harmonic transition-state theory on RPBE//rev-vdW-DF2 gives the reaction SiH2CH3* → SiHCH3* + H* on Si-terminated CoSi2(111) a log10 of the rate constant of the forward reaction in s⁻¹ at 200 °C of 11.2, a log10 of the rate constant of the forward reaction in s⁻¹ at 300 °C of 11.4, a log10 of the rate constant of the forward reaction in s⁻¹ at 400 °C of 11.5 and a log10 of the reverse reaction rate per site in s⁻¹ at unit coverages and 300 °C of 8.0.

PBEsol on r²SCAN+rVV10 geometries predicts that a free-standing (0001) film of 2 cation layers cut from wurtzite (P63mc) AlN (2×2 cell, with 3 × (OH⁻ added on the positive face and H⁺ added on the negative face) per 33 Å² cell, faces named by its polarization as cut) (remark: not checked against measurements; the film left that phase as it relaxed, and what it became depends on the search; the phase may yet survive in DFT; rough, as the bare film leaves this phase) has a ΔE per surface charge pair added by H2O uptake, vs. the bare slab (negative if favorable) of -2.249 eV.